Calculated properties

Within HSE, orthorhombic strontium thiogallate (SrGa2S4) (space group Cccm) is found to have a calculated bandgap energy of 3.85 eV. Experiment gives SrGa2S4 (orthorhombic, Fddd) a band gap of 4.4 eV.
triclinic LuMoO4 (space group P-1) was studied in r²SCAN, where its calculated bandgap energy equals 0.99 eV.
MgCdSe2 (space group I-42d) was studied in r2SCAN+rVV10, where its calculated bandgap energy equals 2.11 eV.
Within DD-r2SCANH with spin-orbit coupling, BaSrHfZrO6 (space group F-43m) is found to have a calculated bandgap energy of 5.98 eV.
trigonal SrZn2As2 (space group P-3m1) was studied in HSE, where its calculated bandgap energy equals 1.15 eV.
cubic ordered In0.875Al0.125As (space group F-43m) was studied in G0W0 with spin-orbit coupling, where its calculated bandgap energy equals 0.59 eV.
Within HSE, orthorhombic Al4Se3 (space group Pnnm) is found to have a calculated bandgap energy of 0.66 eV.
monoclinic K2ThS3 (space group C2/m) was studied in DD-r2SCANH with spin-orbit coupling, where its calculated bandgap energy equals 4.86 eV.